Relaxed structures from a DFT study of an adatom of In on free-standing monolayer 1T-PtS2

They can include metastable forms and reference structures, such as a clean host or a free molecule. Learned potentials proposed many of the starting structures, and made any amorphous part.

A slab (InPt25S50, charge -1, net moment 2 μB), relaxed in HSE06:
76
Lattice="17.6268 0 0 -8.8134 15.2653 0 0 0 18" pbc="T T F"
S 8.845 1.004 6.642
S 5.432 1.087 6.559
S 7.071 4.061 6.615
S 10.607 4.054 6.641
S 8.83 6.97 6.557
S 12.355 1.011 6.682
S 15.876 1.019 6.734
S -0.008 4.071 6.697
S 3.518 4.063 6.659
S 14.113 4.074 6.693
S -1.766 7.137 6.694
S 1.753 7.133 6.671
S 5.294 7.139 6.657
S 12.345 7.151 6.694
S -3.54 10.188 6.73
S -0.01 10.179 6.694
S 3.524 10.189 6.696
S -1.781 13.217 6.695
S 1.767 13.224 6.693
S 5.296 13.225 6.733
S 1.727 0.986 6.756
S 7.064 10.231 6.754
S 10.564 10.236 6.783
S -5.342 13.215 6.784
S 8.805 13.239 6.818
Pt 3.549 0.02 7.913
Pt 7.068 0.01 7.874
Pt 10.582 -0.001 7.904
Pt 8.827 3.048 7.852
Pt -1.761 3.065 7.938
Pt 1.771 3.056 7.917
Pt 5.312 3.062 7.853
Pt 12.346 3.054 7.903
Pt -3.526 6.115 7.916
Pt 0.002 6.112 7.911
Pt 3.53 6.107 7.878
Pt 7.059 6.086 7.851
Pt 10.579 6.09 7.873
Pt 8.811 9.133 7.911
Pt -1.767 9.165 7.931
Pt 1.761 9.16 7.91
Pt 5.293 9.156 7.916
Pt -0.006 12.214 7.916
Pt 3.519 12.21 7.937
Pt 14.087 0.012 7.952
Pt 17.605 0.014 8.016
Pt 12.328 9.167 7.956
Pt -3.535 12.222 7.956
Pt 7.031 12.231 8.015
Pt 10.549 12.231 8.064
S 7.066 2.048 9.077
S 10.574 2.04 9.111
S 3.569 2.056 9.099
S -1.761 5.105 9.146
S 1.778 5.103 9.121
S 5.287 5.093 9.101
S 8.813 5.074 9.075
S 12.34 5.088 9.133
S 0.006 8.142 9.141
S 3.524 8.127 9.12
S 7.059 8.099 9.097
S 10.555 8.096 9.12
S 1.753 11.19 9.144
S -3.494 14.292 9.122
S 0.004 14.251 9.133
S 0.007 2.08 9.183
S 14.096 2.052 9.164
S -3.523 8.135 9.157
S -5.278 11.192 9.216
S -1.753 11.2 9.157
S 5.256 11.172 9.182
S 3.511 14.248 9.164
S 7.006 14.277 9.231
S 8.76 11.327 9.36
S -7.185 14.235 9.358
In 8.867 13.212 11.443

A slab (InPt25S50, charge -1), relaxed in HSE06:
76
Lattice="17.6268 0 0 -8.8134 15.2653 0 0 0 18" pbc="T T F"
S 8.839 1.007 6.639
S 5.422 1.084 6.557
S 7.065 4.063 6.617
S 10.598 4.055 6.639
S 8.824 6.976 6.558
S 1.731 0.99 6.739
S 12.345 1.015 6.672
S 15.867 1.021 6.714
S -0.011 4.072 6.687
S 3.514 4.064 6.657
S 14.107 4.074 6.684
S -1.77 7.135 6.685
S 1.75 7.132 6.667
S 5.289 7.138 6.657
S 12.34 7.145 6.685
S -3.542 10.187 6.713
S -0.013 10.178 6.685
S 3.519 10.187 6.687
S 7.059 10.219 6.739
S -1.78 13.219 6.685
S 1.763 13.224 6.684
S 5.287 13.227 6.714
S 10.56 10.222 6.753
S -5.335 13.222 6.753
S 8.799 13.239 6.772
Pt 3.547 0.023 7.902
Pt 7.063 0.009 7.87
Pt 10.578 -0.001 7.897
Pt 14.083 0.011 7.935
Pt 8.821 3.049 7.854
Pt -1.765 3.063 7.926
Pt 1.765 3.055 7.909
Pt 5.302 3.057 7.854
Pt 12.341 3.053 7.897
Pt -3.53 6.114 7.907
Pt -0.003 6.112 7.904
Pt 3.525 6.107 7.876
Pt 7.055 6.093 7.854
Pt 10.575 6.092 7.87
Pt 8.805 9.13 7.903
Pt -1.772 9.165 7.919
Pt 1.757 9.16 7.903
Pt 5.288 9.157 7.909
Pt 12.324 9.166 7.937
Pt -3.538 12.223 7.937
Pt -0.009 12.214 7.907
Pt 3.516 12.21 7.926
Pt 17.603 0.01 7.984
Pt 7.03 12.229 7.983
Pt 10.55 12.228 8.016
S 7.059 2.046 9.076
S 10.571 2.039 9.107
S 3.558 2.055 9.099
S -1.765 5.102 9.137
S 1.771 5.101 9.116
S 5.283 5.092 9.1
S 8.809 5.077 9.076
S 12.337 5.087 9.126
S -3.528 8.137 9.145
S 0 8.142 9.133
S 3.519 8.129 9.116
S 7.05 8.105 9.099
S 10.553 8.102 9.112
S -1.759 11.2 9.145
S 1.751 11.19 9.137
S -3.502 14.288 9.112
S 0 14.251 9.126
S 14.094 2.048 9.152
S 0.001 2.068 9.166
S -5.287 11.195 9.186
S 5.261 11.178 9.166
S 3.511 14.248 9.152
S 7.016 14.268 9.202
S 8.773 11.339 9.314
S -7.196 14.211 9.314
In 8.852 13.207 11.443

A slab (InPt25S50, charge -2, net moment 1 μB), relaxed in r2SCAN+rVV10:
76
Lattice="17.6178 0 0 -8.8089 15.2574 0 0 0 18" pbc="T T F"
S 15.524 1.212 6.735
S 12.269 1.01 6.916
S 14.05 4.127 6.933
S 8.788 1.04 6.982
S 0.028 4.052 7.003
S 7.015 4.075 7.036
S 10.522 4.101 6.977
S -1.761 7.126 7.005
S 1.777 7.108 7.009
S 5.29 7.116 7.035
S 12.307 7.126 6.99
S 8.792 7.151 7.048
S 0.042 10.176 6.984
S 3.54 10.169 6.998
S 7.052 10.199 7.047
S 1.764 13.22 6.99
S 5.317 13.214 7.003
S 5.248 1.006 7.094
S 3.52 4.036 7.067
S -3.516 10.181 7.071
S 10.565 10.206 7.1
S -1.766 13.211 7.064
S 1.79 0.915 7.219
S -5.258 13.208 7.198
S 8.915 13.246 7.224
Pt 10.556 0.014 8.222
Pt 14.041 0.048 8.176
Pt 12.303 3.066 8.18
Pt 15.797 3.079 8.175
Pt 0.002 6.094 8.244
Pt 14.078 6.116 8.231
Pt 1.771 9.148 8.25
Pt 3.536 12.21 8.237
Pt 17.564 0.03 8.321
Pt 1.76 3.032 8.316
Pt 5.28 3.046 8.325
Pt 8.793 3.059 8.251
Pt 3.525 6.098 8.278
Pt 7.04 6.109 8.288
Pt 10.559 6.114 8.256
Pt -5.267 9.139 8.296
Pt -1.734 9.148 8.272
Pt 5.3 9.157 8.275
Pt 8.803 9.171 8.331
Pt 0.019 12.192 8.265
Pt 7.072 12.212 8.318
Pt -1.739 15.25 8.289
Pt -3.48 12.182 8.368
Pt -6.985 12.171 8.463
Pt -5.226 15.222 8.46
S 14.047 2.069 9.409
S 7.071 2.027 9.535
S 10.564 2.043 9.463
S -0.094 2.084 9.467
S -1.774 5.095 9.479
S 1.75 5.099 9.515
S 5.285 5.094 9.544
S 8.808 5.085 9.517
S 12.326 5.111 9.478
S -3.527 8.106 9.539
S 0.024 8.12 9.499
S 3.525 8.144 9.513
S 1.785 11.181 9.488
S 5.27 11.191 9.508
S 0.03 14.234 9.519
S 3.51 14.251 9.472
S 6.957 14.303 9.473
S 3.521 2.053 9.618
S 7.039 8.128 9.551
S 10.614 8.107 9.552
S -5.201 11.102 9.629
S -1.693 11.154 9.552
S 8.797 11.181 9.623
S -3.407 14.215 9.627
S -6.494 13.924 10.002
In -8.54 15.114 11.265

A slab (InPt25S50, charge -2, net moment 3 μB), relaxed in r2SCAN+rVV10:
76
Lattice="17.6178 0 0 -8.8089 15.2574 0 0 0 18" pbc="T T F"
S 1.754 1.014 6.744
S 5.292 1.024 6.703
S 8.809 1.013 6.701
S 15.87 1.003 6.745
S 12.266 1.052 6.665
S 3.595 4.108 6.666
S 7.061 4.073 6.678
S 10.564 4.073 6.677
S 14.087 4.066 6.7
S -1.753 7.11 6.728
S 1.761 7.114 6.726
S 5.29 7.124 6.704
S 8.813 7.107 6.678
S 12.342 7.116 6.701
S 10.577 10.091 6.665
S -3.519 10.178 6.723
S 0.006 10.17 6.725
S 3.535 10.176 6.731
S 7.057 10.161 6.702
S -1.765 13.223 6.728
S 1.774 13.218 6.725
S 8.82 13.234 6.744
S -0.002 4.048 6.77
S -5.292 13.238 6.768
S 5.312 13.223 6.771
Pt 8.814 3.05 7.938
Pt 5.3 3.062 7.946
Pt 12.321 3.052 7.945
Pt 7.051 6.1 7.939
Pt 10.575 6.103 7.938
Pt 8.82 9.138 7.946
Pt 3.542 0.019 7.998
Pt 7.039 0.001 7.964
Pt 10.576 0 7.957
Pt 14.08 0.011 7.982
Pt 1.787 3.062 7.984
Pt 15.835 3.052 7.998
Pt -3.513 6.087 7.963
Pt 0.006 6.098 7.984
Pt 3.529 6.099 7.959
Pt -5.282 9.153 7.956
Pt -1.759 9.15 7.968
Pt 1.77 9.153 7.97
Pt 5.3 9.164 7.966
Pt -3.521 12.205 7.982
Pt 0.004 12.207 7.969
Pt 3.531 12.206 7.984
Pt 7.064 12.181 7.999
Pt 10.576 12.18 7.983
Pt -8.803 15.255 7.98
S 7.052 2.038 9.196
S 10.569 2.033 9.196
S 14.063 2.039 9.213
S 3.55 2.06 9.214
S -1.758 5.097 9.24
S 1.783 5.101 9.224
S 5.293 5.089 9.198
S 8.814 5.084 9.176
S 12.333 5.081 9.195
S -3.52 8.133 9.211
S 0.006 8.142 9.219
S 3.531 8.136 9.215
S 7.058 8.132 9.197
S 10.579 8.132 9.197
S -5.272 11.163 9.222
S -1.753 11.182 9.218
S 1.76 11.186 9.219
S 5.281 11.181 9.242
S 8.828 11.153 9.214
S -3.508 14.233 9.24
S 0.002 14.241 9.213
S 3.506 14.247 9.221
S -0.043 1.975 9.302
S 7.127 14.226 9.304
S -7.064 14.305 9.298
In -8.805 15.255 11.335

A slab (InPt25S50, charge -2, net moment 1 μB), relaxed in r2SCAN+rVV10:
76
Lattice="17.6178 0 0 -8.8089 15.2574 0 0 0 18" pbc="T T F"
S 12.269 1.058 6.737
S 15.768 1.069 6.747
S 14.039 4.096 6.744
S 5.29 1.037 6.806
S 8.804 1.033 6.773
S 0.018 4.051 6.82
S 3.518 4.054 6.821
S 7.04 4.076 6.776
S 10.567 4.074 6.757
S -1.758 7.116 6.793
S 1.767 7.115 6.802
S 5.281 7.123 6.805
S 8.803 7.125 6.776
S 12.319 7.117 6.772
S -3.523 10.173 6.808
S 0.009 10.169 6.795
S 3.531 10.173 6.803
S 7.055 10.185 6.82
S 10.558 10.158 6.803
S -1.762 13.225 6.81
S 1.77 13.224 6.796
S 5.314 13.22 6.826
S 1.771 0.988 6.864
S -5.284 13.224 6.859
S 8.841 13.231 6.864
Pt 7.05 -0.001 8.049
Pt 10.566 0.008 8.028
Pt 14.079 0.02 8.035
Pt 8.8 3.055 8.025
Pt 12.318 3.06 8.014
Pt 15.835 3.056 8.035
Pt 0 6.096 8.047
Pt 7.043 6.107 8.039
Pt 10.564 6.11 8.025
Pt 14.087 6.104 8.026
Pt -1.757 9.15 8.042
Pt -5.281 9.152 8.046
Pt 1.767 9.154 8.045
Pt 0.008 12.207 8.044
Pt 3.532 12.212 8.05
Pt 17.614 0.003 8.071
Pt 1.768 3.041 8.085
Pt 5.299 3.056 8.061
Pt 3.523 6.097 8.055
Pt 8.812 9.144 8.06
Pt 5.291 9.159 8.055
Pt -7.031 12.188 8.102
Pt -3.512 12.2 8.073
Pt 7.064 12.203 8.088
Pt -5.264 15.255 8.103
S 0.009 2.024 9.349
S 3.531 2.034 9.334
S 7.057 2.023 9.298
S 10.569 2.038 9.269
S 14.053 2.057 9.268
S -1.773 5.088 9.282
S 1.76 5.095 9.308
S 5.288 5.086 9.303
S 8.807 5.087 9.269
S 12.329 5.09 9.268
S -3.514 8.133 9.292
S 0.004 8.135 9.289
S 3.524 8.139 9.295
S 7.051 8.137 9.302
S 10.586 8.134 9.296
S -5.259 11.17 9.33
S -1.742 11.178 9.297
S 1.767 11.189 9.29
S 5.277 11.186 9.312
S 8.817 11.179 9.335
S -3.496 14.227 9.332
S 0.009 14.236 9.295
S 3.516 14.253 9.283
S 7.07 14.232 9.356
S -6.88 14.142 9.502
In -8.653 15.172 11.263

A slab (InPt25S50, charge +1), relaxed in HSE06:
76
Lattice="17.6268 0 0 -8.8134 15.2653 0 0 0 18" pbc="T T F"
S 1.771 1.026 6.612
S 5.279 1.011 6.613
S 8.817 1.014 6.596
S 12.356 1.011 6.61
S 15.866 1.026 6.611
S 0.005 4.073 6.627
S 3.512 4.071 6.614
S 7.049 4.073 6.585
S 10.586 4.073 6.583
S 14.125 4.071 6.612
S -1.752 7.13 6.617
S 1.761 7.129 6.618
S 5.284 7.133 6.597
S 8.818 7.136 6.584
S 12.352 7.134 6.596
S -3.517 10.187 6.617
S 0.004 10.182 6.622
S 3.526 10.186 6.616
S 7.051 10.2 6.611
S 10.585 10.201 6.612
S -5.286 13.238 6.626
S -1.761 13.23 6.617
S 1.769 13.23 6.615
S 5.295 13.237 6.624
S 8.818 13.232 6.611
Pt 0.004 0.006 7.824
Pt 7.057 0.006 7.831
Pt 10.579 0.006 7.829
Pt 14.098 0.012 7.849
Pt 5.296 3.061 7.823
Pt 8.818 3.059 7.808
Pt 12.34 3.061 7.82
Pt -3.522 6.113 7.831
Pt 0.004 6.113 7.848
Pt 3.531 6.113 7.832
Pt 7.056 6.111 7.809
Pt 10.58 6.111 7.808
Pt -5.283 9.163 7.83
Pt -1.758 9.165 7.843
Pt 1.767 9.165 7.843
Pt 5.292 9.163 7.83
Pt 8.818 9.16 7.82
Pt -3.52 12.217 7.847
Pt 0.004 12.217 7.842
Pt 3.529 12.217 7.845
Pt 7.057 12.207 7.849
Pt 3.538 0.013 7.852
Pt -1.768 3.062 7.851
Pt 1.777 3.062 7.852
Pt -7.048 12.207 7.851
S 7.061 2.05 9.043
S 10.576 2.05 9.041
S 5.303 5.094 9.043
S 8.818 5.094 9.029
S 12.333 5.094 9.042
S 7.061 8.138 9.042
S 10.575 8.138 9.042
S 0.004 2.032 9.076
S 3.545 2.049 9.07
S 14.091 2.049 9.068
S -1.766 5.097 9.07
S 1.775 5.097 9.071
S -3.529 8.142 9.056
S 0.004 8.147 9.069
S 3.538 8.143 9.057
S -5.285 11.192 9.07
S -1.758 11.2 9.068
S 1.768 11.2 9.068
S 5.293 11.192 9.068
S 8.817 11.183 9.068
S -7.054 14.257 9.076
S -3.514 14.258 9.07
S 0.005 14.262 9.056
S 3.523 14.258 9.067
S 7.062 14.257 9.074
In 0.009 0.01 11.417

A slab (InPt25S50, net moment 1 μB), relaxed in HSE06:
76
Lattice="17.6268 0 0 -8.8134 15.2653 0 0 0 18" pbc="T T F"
S 8.839 1.029 6.625
S 5.412 1.093 6.551
S 7.069 4.094 6.626
S 10.595 4.086 6.648
S 1.732 0.988 6.72
S 12.354 1.024 6.661
S 15.872 1.02 6.693
S -0.01 4.066 6.688
S 3.51 4.066 6.656
S 14.113 4.076 6.682
S -1.768 7.125 6.684
S 1.749 7.122 6.666
S 5.285 7.13 6.656
S 8.823 7.141 6.663
S 12.346 7.137 6.682
S -3.538 10.176 6.689
S -0.012 10.172 6.666
S 3.518 10.176 6.664
S 7.046 10.182 6.683
S 10.578 10.188 6.695
S -5.332 13.224 6.72
S -1.778 13.225 6.655
S 1.763 13.23 6.655
S 5.287 13.229 6.681
S 8.801 13.227 6.711
Pt 7.065 0.015 7.847
Pt 5.305 3.063 7.848
Pt 3.549 0.017 7.88
Pt 10.577 0.005 7.873
Pt 14.084 0.005 7.911
Pt 1.766 3.047 7.904
Pt -1.764 3.055 7.919
Pt 8.821 3.062 7.855
Pt 12.34 3.059 7.889
Pt -3.525 6.11 7.909
Pt -0.002 6.106 7.904
Pt 3.522 6.103 7.879
Pt 7.052 6.111 7.875
Pt 10.578 6.11 7.89
Pt 8.805 9.148 7.913
Pt -5.291 9.163 7.92
Pt -1.768 9.163 7.904
Pt 1.754 9.158 7.889
Pt 5.277 9.154 7.894
Pt -3.532 12.224 7.904
Pt -0.008 12.217 7.879
Pt 3.512 12.211 7.893
Pt 7.031 12.205 7.919
Pt 10.555 12.202 7.95
Pt 8.791 15.258 7.949
S 0.001 2.041 9.15
S 3.566 2.046 9.083
S 7.063 2.046 9.066
S 10.569 2.039 9.096
S 14.086 2.037 9.133
S -1.764 5.092 9.137
S 1.772 5.092 9.117
S 5.29 5.093 9.097
S 8.809 5.087 9.097
S 12.33 5.087 9.121
S -3.526 8.144 9.137
S 0 8.146 9.123
S 3.518 8.136 9.11
S 7.035 8.134 9.124
S 10.567 8.134 9.134
S -5.285 11.199 9.15
S -1.758 11.206 9.117
S 1.751 11.197 9.109
S 5.262 11.184 9.131
S 3.507 14.245 9.122
S -3.499 14.284 9.083
S 0.002 14.254 9.096
S 8.78 11.182 9.158
S 7.018 14.232 9.156
S -7.207 14.162 9.277
In 8.827 13.257 11.449

A slab (InPt25S50, net moment 1 μB), relaxed in HSE06:
76
Lattice="17.6268 0 0 -8.8134 15.2653 0 0 0 18" pbc="T T F"
S 8.784 1.029 6.647
S 12.2 1.1 6.563
S 10.553 4.095 6.641
S 1.764 1.027 6.701
S 5.274 1.027 6.681
S 15.887 0.997 6.72
S 0.008 4.066 6.714
S 3.504 4.076 6.708
S 7.026 4.087 6.665
S 14.119 4.066 6.677
S -1.75 7.123 6.688
S 1.762 7.126 6.708
S 5.275 7.139 6.699
S 8.799 7.135 6.668
S 12.341 7.131 6.67
S -3.518 10.181 6.684
S 0.009 10.175 6.691
S 3.531 10.179 6.71
S 7.044 10.202 6.718
S 10.579 10.192 6.7
S -5.287 13.235 6.703
S -1.765 13.233 6.681
S 1.773 13.228 6.68
S 5.33 13.223 6.741
S 8.82 13.22 6.728
Pt 3.543 0.01 7.929
Pt 7.046 0.007 7.898
Pt 10.559 0.018 7.869
Pt 14.076 0.019 7.891
Pt 15.851 3.049 7.925
Pt 1.767 3.056 7.945
Pt 5.286 3.063 7.909
Pt 8.801 3.066 7.872
Pt 12.314 3.069 7.863
Pt -3.526 6.106 7.897
Pt -0.001 6.107 7.93
Pt 3.522 6.113 7.93
Pt 7.046 6.115 7.904
Pt 10.57 6.115 7.887
Pt -5.281 9.157 7.907
Pt -1.758 9.16 7.912
Pt 1.764 9.165 7.928
Pt 5.288 9.167 7.937
Pt 8.818 9.157 7.918
Pt -7.039 12.199 7.943
Pt -3.517 12.213 7.916
Pt 0.004 12.219 7.904
Pt 3.53 12.225 7.926
Pt -8.797 15.26 7.939
Pt 7.074 12.199 7.98
S 7.055 2.045 9.116
S 14.05 2.047 9.097
S 10.561 2.053 9.083
S -1.778 5.093 9.141
S 5.295 5.092 9.142
S 8.814 5.093 9.11
S 12.331 5.098 9.115
S -3.525 8.137 9.127
S -0.004 8.146 9.148
S 7.062 8.139 9.145
S 10.584 8.139 9.132
S -5.268 11.182 9.15
S -1.756 11.197 9.134
S 1.756 11.207 9.141
S -3.512 14.246 9.147
S -0.004 14.256 9.121
S 3.498 14.288 9.101
S -0.007 2.031 9.169
S 3.542 2.039 9.156
S 1.763 5.094 9.164
S 3.526 8.146 9.156
S 5.283 11.199 9.173
S 8.846 11.166 9.181
S -7.021 14.238 9.167
S 7.199 14.185 9.284
In 8.831 14.938 11.437

A slab (InPt25S50, net moment 1 μB), relaxed in HSE06:
76
Lattice="17.6268 0 0 -8.8134 15.2653 0 0 0 18" pbc="T T F"
S 8.786 1.026 6.648
S 12.202 1.096 6.566
S 10.555 4.091 6.641
S 1.764 1.023 6.699
S 5.275 1.023 6.679
S 15.887 0.992 6.72
S 0.008 4.063 6.711
S 3.505 4.073 6.705
S 7.028 4.084 6.664
S 14.119 4.063 6.675
S -1.749 7.12 6.685
S 1.763 7.123 6.705
S 5.276 7.136 6.697
S 8.8 7.132 6.666
S 12.341 7.128 6.668
S -3.517 10.178 6.682
S 0.01 10.172 6.689
S 3.533 10.177 6.71
S 7.044 10.199 6.717
S 10.579 10.188 6.698
S -5.287 13.231 6.701
S -1.764 13.23 6.68
S 1.774 13.225 6.681
S 5.331 13.22 6.743
S 8.82 13.216 6.727
Pt 3.544 0.006 7.927
Pt 7.047 0.004 7.897
Pt 10.56 0.015 7.871
Pt 14.077 0.015 7.894
Pt 15.851 3.045 7.924
Pt 1.768 3.053 7.943
Pt 5.287 3.059 7.907
Pt 8.802 3.062 7.872
Pt 12.315 3.065 7.864
Pt -0.001 6.103 7.927
Pt 3.523 6.11 7.928
Pt 7.047 6.111 7.902
Pt 10.571 6.112 7.886
Pt 14.101 6.103 7.895
Pt -5.28 9.154 7.905
Pt -1.757 9.157 7.909
Pt 1.765 9.162 7.926
Pt 5.289 9.164 7.936
Pt 8.819 9.153 7.916
Pt -7.039 12.195 7.941
Pt -3.516 12.21 7.914
Pt 0.005 12.215 7.903
Pt 3.531 12.221 7.927
Pt -8.796 15.257 7.938
Pt 7.075 12.195 7.98
S 7.055 2.042 9.115
S 10.562 2.05 9.084
S 14.051 2.044 9.099
S -1.778 5.09 9.139
S 5.295 5.089 9.139
S 8.815 5.09 9.109
S 12.332 5.095 9.113
S -3.524 8.134 9.124
S -0.004 8.143 9.145
S 7.063 8.135 9.143
S 10.585 8.136 9.13
S -5.267 11.179 9.148
S -1.756 11.194 9.132
S 1.756 11.203 9.141
S -3.512 14.243 9.145
S -0.004 14.252 9.121
S 3.499 14.284 9.103
S -0.005 2.028 9.167
S 3.543 2.036 9.154
S 1.763 5.091 9.161
S 3.527 8.142 9.154
S 5.284 11.195 9.173
S 8.847 11.162 9.18
S -7.02 14.235 9.165
S 7.2 14.181 9.283
In 8.834 14.933 11.434

A slab (InPt25S50, charge -1), relaxed in HSE06:
76
Lattice="17.6268 0 0 -8.8134 15.2653 0 0 0 18" pbc="T T F"
S 10.557 9.712 6.424
S 10.557 4.002 6.738
S 8.778 7.04 6.681
S 12.337 7.04 6.681
S -1.78 7.104 6.738
S 1.744 7.123 6.748
S 5.268 7.104 6.738
S -3.546 10.188 6.717
S -0.017 10.189 6.743
S 3.505 10.189 6.742
S 7.034 10.188 6.716
S 5.255 0.994 6.825
S 8.786 0.984 6.797
S 12.328 0.984 6.796
S 15.86 0.994 6.823
S 7.03 4.028 6.759
S 14.084 4.029 6.757
S -0.013 4.06 6.799
S 3.502 4.06 6.799
S -1.785 13.244 6.793
S 1.744 13.228 6.784
S 5.273 13.243 6.792
S 1.744 1.034 6.879
S -5.343 13.306 6.862
S 8.831 13.306 6.861
Pt 10.557 6.065 7.916
Pt 8.803 9.098 7.87
Pt 12.312 9.098 7.87
Pt -1.792 9.156 7.947
Pt 5.28 9.156 7.947
Pt 10.558 12.184 7.935
Pt 8.794 3.029 7.995
Pt 12.32 3.029 7.994
Pt 5.279 3.063 8.029
Pt 15.836 3.063 8.027
Pt -0.021 6.116 7.987
Pt 3.51 6.116 7.988
Pt 7.03 6.083 7.962
Pt 14.085 6.082 7.961
Pt 1.744 9.162 7.967
Pt -3.571 12.202 7.988
Pt -0.025 12.204 7.998
Pt 3.514 12.204 7.997
Pt 7.059 12.202 7.987
Pt 1.744 15.247 8.021
Pt -1.789 15.251 8.041
Pt 5.277 15.251 8.04
Pt -0.016 0.038 8.12
Pt 3.503 0.038 8.121
Pt 1.744 3.083 8.056
S 10.557 8.104 9.092
S -5.363 11.114 9.091
S 8.85 11.114 9.09
S 10.558 2.027 9.233
S 14.08 2.041 9.25
S -1.773 5.106 9.232
S 1.744 5.139 9.243
S 5.261 5.106 9.233
S 8.799 5.084 9.181
S 12.316 5.083 9.18
S -3.543 8.132 9.171
S 7.031 8.133 9.171
S -0.026 8.153 9.188
S 3.514 8.153 9.189
S -1.794 11.164 9.194
S 1.744 11.177 9.211
S 5.283 11.164 9.193
S -0.018 14.226 9.247
S 3.507 14.226 9.246
S 7.035 2.041 9.252
S -0.028 2.102 9.301
S 3.515 2.103 9.302
S -3.543 14.216 9.273
S 7.031 14.216 9.271
S -7.07 14.613 9.555
In 1.737 1.172 11.576

A slab (InPt25S50, net moment 1 μB), relaxed in HSE06:
76
Lattice="17.6268 0 0 -8.8134 15.2653 0 0 0 18" pbc="T T F"
S 10.576 10.039 6.548
S 8.805 7.104 6.63
S 12.346 7.104 6.629
S 1.762 1.042 6.715
S 5.283 1.022 6.7
S 8.809 1.016 6.69
S 12.342 1.016 6.688
S 15.868 1.022 6.698
S 0.003 4.084 6.69
S 3.522 4.084 6.69
S 7.045 4.065 6.67
S 10.576 4.056 6.655
S 14.108 4.065 6.669
S -1.758 7.134 6.662
S 1.763 7.141 6.673
S 5.284 7.134 6.663
S -3.524 10.202 6.657
S 0.002 10.2 6.673
S 3.523 10.2 6.673
S 7.049 10.202 6.657
S 1.762 13.245 6.691
S -5.3 13.283 6.719
S -1.763 13.252 6.693
S 5.288 13.252 6.692
S 8.825 13.283 6.719
Pt 8.816 9.15 7.848
Pt 12.336 9.15 7.848
Pt 7.049 0.011 7.925
Pt 10.576 0.009 7.916
Pt 14.102 0.011 7.924
Pt -1.772 3.077 7.919
Pt 1.762 3.085 7.926
Pt 5.297 3.077 7.919
Pt 8.814 3.06 7.897
Pt 12.338 3.06 7.896
Pt -3.526 6.113 7.88
Pt -0.002 6.129 7.902
Pt 3.528 6.129 7.902
Pt 7.051 6.113 7.881
Pt 10.576 6.105 7.86
Pt -1.767 9.174 7.884
Pt 1.763 9.178 7.897
Pt 5.292 9.175 7.884
Pt -3.535 12.223 7.905
Pt -0.003 12.225 7.911
Pt 3.528 12.225 7.91
Pt 7.06 12.223 7.904
Pt 10.576 12.195 7.874
Pt -0.003 0.034 7.952
Pt 3.526 0.033 7.952
S 7.056 2.058 9.141
S 10.576 2.054 9.129
S 14.096 2.058 9.14
S -1.766 5.116 9.13
S 1.762 5.127 9.14
S 5.291 5.117 9.132
S 8.817 5.104 9.103
S 12.335 5.104 9.102
S -3.528 8.149 9.1
S 7.053 8.15 9.101
S 10.576 8.138 9.068
S -0.005 8.162 9.117
S 3.53 8.162 9.118
S -5.305 11.165 9.081
S -1.769 11.196 9.121
S 1.763 11.204 9.131
S 5.294 11.196 9.121
S 8.83 11.165 9.08
S 0 14.257 9.144
S 3.525 14.258 9.143
S 0.001 2.079 9.164
S 3.523 2.08 9.162
S -3.526 14.253 9.153
S 7.05 14.253 9.152
S -7.053 14.432 9.278
In 1.788 1.002 11.452

A slab (InPt25S50, charge +1), relaxed in rev-vdW-DF2:
76
Lattice="17.756 0 0 -8.878 15.3771 0 0 0 18" pbc="T T F"
S 1.78 1.027 6.611
S 5.315 1.014 6.615
S 8.878 1.017 6.601
S 12.44 1.014 6.614
S 15.975 1.027 6.611
S 0 4.098 6.625
S 3.536 4.096 6.615
S 7.097 4.098 6.59
S 10.658 4.098 6.59
S 14.22 4.096 6.614
S -1.77 7.177 6.619
S 1.77 7.177 6.619
S 5.32 7.18 6.601
S 8.878 7.182 6.591
S 12.436 7.18 6.601
S -3.548 10.256 6.62
S 0 10.251 6.624
S 3.548 10.256 6.62
S 7.098 10.267 6.616
S 10.657 10.267 6.615
S -5.329 13.328 6.626
S -1.778 13.322 6.62
S 1.777 13.321 6.62
S 5.328 13.327 6.626
S 8.878 13.321 6.612
Pt 0 0 7.842
Pt 5.33 3.077 7.846
Pt 8.878 3.076 7.835
Pt 12.425 3.077 7.845
Pt 7.103 6.15 7.836
Pt 10.653 6.15 7.835
Pt 8.878 9.222 7.846
Pt 3.559 0.007 7.871
Pt 7.104 0.001 7.854
Pt 10.652 0.001 7.854
Pt 14.196 0.007 7.87
Pt 1.786 3.079 7.87
Pt 15.969 3.079 7.869
Pt -3.553 6.152 7.853
Pt 0 6.152 7.868
Pt 3.552 6.152 7.854
Pt -5.327 9.224 7.854
Pt -1.776 9.226 7.865
Pt 1.775 9.226 7.865
Pt 5.326 9.224 7.855
Pt -3.551 12.301 7.869
Pt 0 12.301 7.865
Pt 3.55 12.301 7.869
Pt 7.104 12.291 7.872
Pt 10.651 12.291 7.871
S -0.001 2.047 9.109
S 3.564 2.058 9.112
S 7.107 2.059 9.088
S 10.649 2.059 9.087
S 14.191 2.058 9.111
S -1.783 5.128 9.111
S 1.782 5.129 9.112
S 5.336 5.125 9.088
S 8.878 5.125 9.077
S 12.42 5.125 9.087
S -3.558 8.197 9.1
S 0 8.2 9.111
S 3.558 8.197 9.1
S 7.107 8.193 9.088
S 10.648 8.193 9.088
S -5.328 11.269 9.112
S -1.776 11.277 9.111
S 1.776 11.277 9.111
S 5.327 11.269 9.113
S 8.878 11.261 9.112
S -7.106 14.354 9.111
S -3.546 14.357 9.112
S 0 14.36 9.1
S 3.545 14.357 9.112
S 7.105 14.354 9.111
In 17.752 0.003 11.41
